Computed values

crystal	space group	theory	average DOS within approximately ±0.4 eV of the Fermi level [states/eV per atom]	enthalpy of mixing ΔH_mix from the Fm-3m end members CoAl2 and CoGa2 [meV/atom]
cubic Co2Al3Ga	Pn-3m	DFT-PBEsol	0.602	-5.960